Simulation summary

We ran HSE06 on r²SCAN geometries on an In atom (bonded to 5 O at 2.06 to 2.17 Å) in amorphous 10:1:1 indium-gallium-zinc oxide (defect-free, quenched sample 5) (remark: such values missed their lab check, which had only other elements; a learned potential made the glass; the sign means little, as η is near 1) and found that its quadrupole coupling C_Q of ¹¹⁵In is -236 MHz.

When tetragonal HfO$_2$:Al,V (P42/nmc, 9.38% Al and 9.38% V relative to all cations) (stress-free, one quasi-random Hf26Al3V3O64 cell) is calculated with r2SCAN (remark: not checked against measurements; the tetragonal cell is distorted, and is tetragonal only on average), the shortest edge of the pseudocubic cell is 5.006 Å, the middle edge of the pseudocubic cell is 5.040 Å and the longest edge of the pseudocubic cell is 5.277 Å.

We ran r²SCAN+rVV10//rev-vdW-DF2 on Si$_3$H$_8$* dissociation into SiH$_3$SiHSiH$_3$* and H* on the Si-terminated (112) surface of tetragonal WSi$_2$ with 14.5 preadsorbed F atoms per nm² (1.24 nm² cell) (remark: the same calculation in rev-vdW-DF2 missed its lab check on clean surfaces' barriers; the surface itself rearranges; the layer rearranges into a lower form than its reference; the layer has a lower arrangement that the search missed; counts from the reactant's rearranged layer; the top may be too high, as its layer is in a higher form than the reactant's; may include a further rebuilding of the surface) and found that its activation barrier from the adsorbed reactant is 0.56 eV.

We ran r2SCAN on interstitial F at the Σ9 (221)[1-10] symmetric tilt grain boundary in fluorite CoSi2 (0.79 solute atoms per nm²) (remark: not checked against measurements) and found that its segregation energy from the same sort of site in bulk CoSi2 (negative if bound) (most stable site) is -0.38 eV.

We ran PBE0-D3(BJ)//ωB97X-D3(BJ) on gas-phase protolytic ligand exchange between ReCl$_5$ and CH$_3$CH(CH$_3$)OH forming Re(CH$_3$CH(CH$_3$)O)Cl$_4$ and HCl (remark: the same calculation in ωB97M-V missed its lab check on activation energies; strong spin-orbit coupling is left out) and found that its activation enthalpy at 298 K (from separated reactants, triplet path) is -9.6 kJ/mol.

When the band of the bend of OH bonded to Si (the higher in wavenumber of 2 such; one mode per cell) at the reacting site before the step In-O-H* + HfCl4 → In-O-HfCl3* + HCl (earlier: InMe3 binds at O-H and loses Me as CH4, then H2O replaces the grafted group's Me with OH, releasing CH4 (twice)) on Q³ α-cristobalite SiO$_2$(101) surface (4.9 SiOH nm⁻²) (1.6 nm² cell) is calculated with rev-vdW-DF2 (remark: such values missed their lab check in r2SCAN+rVV10), the harmonic wavenumber is 1026 cm-1.

We ran HSE06-D3(BJ)//r²SCAN+rVV10 with a ωB97M-V cluster correction on the etch step (*Ge)2(*GeH)Ge(OH) + H2O(g) → (*Ge)(*GeH)Ge(OH)2 + *GeH (H2O breaking the Ge-Ge back bond) on hydrogen-passivated Ge(100)-2×1 surface with one hydrogen atom on each dimer atom (1.28 nm² cell) (remark: not checked against measurements) and found that its adsorption energy before reaction (negative if bound) is -0.47 eV and its reaction energy (from the separated reactants to the product) is 0.45 eV.

When the dissociation of adsorbed HCHO into adsorbed HCO and H on Ir(100) is calculated with optB88-vdW//rev-vdW-DF2 (remark: the same calculation in rev-vdW-DF2 missed its lab check), the activation barrier from the adsorbed reactant is 0.01 eV and the energy of the transition state relative to the gas-phase reactant is -1.36 eV.